Simulation summary

| Formula | Space group | Case | Functional | Remark | Fermi contact hyperfine parameter a of ¹¹⁵In [MHz] | b(¹¹⁵In) (A∥ = a + 2b) [MHz] |
|---|---|---|---|---|---|---|
| zinc-blende InP | F-43m | C on P's site next to C on P's site, charge +1, spin 1/2, about Cs symmetry, nucleus: In with 1 C at 2.35 Å, 2 P at 2.61 Å and 1 In at 3.08 Å, 3.75 Å from the atom with the most spin | r2SCAN on HSE06 geometries | this charge is never the stable one; the isotropic part lacks core polarization; in a test radical the isotropic part was over 25% off the all-electron value | 919 | 31.2 |
| cubic In₂O₃ | - | gallium at the indium position paired with molybdenum at the indium position, charge +1, spin 1, on the In site with 6 O at a mean 2.18 Å and the In site with 6 O at a mean 2.19 Å, about C1 symmetry, nucleus: In with 6 O at 2.13 to 2.26 Å, 3.38 Å from the atom with the most spin | DD-PBE0 on HSE06 geometries | the isotropic part lacks core polarization | 111 | 2.22 |